First-principles data

crystal  symmetry  theory  result
HgGa4As4Se  R3m  PET-MAD-S 1.6+D3(BJ) (machine-learned potential)  elastic constant C44 30.47 GPa; Poisson's ratio (Hill) 0.263; longitudinal sound speed in the polycrystalline material 4.240 km/s; aggregate shear-wave velocity V_S 2.403 km/s; elastic Debye temperature θ_D 277.5 K
trigonal Rb2Sn2PBi  P3m1, #156  r2SCAN  elastic constant C44 15.77 GPa; Poisson's ratio (Hill) 0.276; longitudinal sound speed in the polycrystalline material 2.937 km/s; aggregate shear-wave velocity V_S 1.633 km/s; elastic Debye temperature θ_D 163.5 K
trigonal WZrSTe3  P3m1, #156  r2SCAN+rVV10  elastic constant C44 16.08 GPa; Poisson's ratio (Hill) 0.234
trigonal B4NP2As  P3m1, #156  GFN1-xTB (tight binding)  elastic constant C44 112.5 GPa; Poisson's ratio (Hill) 0.250; calculated Vickers hardness (empirical relation) 17.00 GPa; longitudinal sound speed in the polycrystalline material 9.524 km/s; aggregate shear-wave velocity V_S 5.501 km/s; elastic Debye temperature θ_D 821.7 K
Nb4MoGe3  I4/mcm  PET-MAD-S 1.6 (machine-learned potential)  elastic constant C44 74.03 GPa; Poisson's ratio (Hill) 0.271; longitudinal sound speed in the polycrystalline material 5.858 km/s; aggregate shear-wave velocity V_S 3.285 km/s; elastic Debye temperature θ_D 428.9 K
InSbF6  R-3  SevenNet-l3i5 (machine-learned potential)  elastic constant C44 5.31 GPa; Poisson's ratio (Hill) 0.324; longitudinal sound speed in the polycrystalline material 2.280 km/s; aggregate shear-wave velocity V_S 1.163 km/s; elastic Debye temperature θ_D 150.2 K
hexagonal Sc3CoCd  P6_3/mmc, #194  MACE-MPA-0 (machine-learned potential)  elastic constant C44 26.60 GPa; Poisson's ratio (Hill) 0.283; longitudinal sound speed in the polycrystalline material 4.009 km/s; aggregate shear-wave velocity V_S 2.205 km/s; elastic Debye temperature θ_D 264.8 K
trigonal Ni7Cu2  P-31m, #162  MEAM (force field)  elastic constant C44 71.15 GPa; Poisson's ratio (Hill) 0.299; longitudinal sound speed in the polycrystalline material 5.673 km/s; aggregate shear-wave velocity V_S 3.039 km/s; elastic Debye temperature θ_D 453.0 K
tetragonal WCu8  I4/mmm, #139  PET-OMat-S (machine-learned potential)  elastic constant C44 97.87 GPa; Poisson's ratio (Hill) 0.373; longitudinal sound speed in the polycrystalline material 4.610 km/s; aggregate shear-wave velocity V_S 2.076 km/s; elastic Debye temperature θ_D 301.1 K
hexagonal ScPd6Pb2  P-62m, #189  PET-MAD-S 1.6 (machine-learned potential)  elastic constant C44 27.25 GPa; Poisson's ratio (Hill) 0.384; longitudinal sound speed in the polycrystalline material 3.603 km/s; aggregate shear-wave velocity V_S 1.562 km/s; elastic Debye temperature θ_D 201.2 K
rhombohedral Sr4Pd2Au  R-3m, #166  PET-OMAD-S (machine-learned potential)  elastic constant C44 20.43 GPa; Poisson's ratio (Hill) 0.296; longitudinal sound speed in the polycrystalline material 3.022 km/s; aggregate shear-wave velocity V_S 1.627 km/s; elastic Debye temperature θ_D 176.1 K
rhombohedral TaMoNiAl9  R3, #146  PET-OMat-S (machine-learned potential)  elastic constant C44 81.80 GPa; Poisson's ratio (Hill) 0.270; longitudinal sound speed in the polycrystalline material 6.381 km/s; aggregate shear-wave velocity V_S 3.584 km/s; elastic Debye temperature θ_D 477.8 K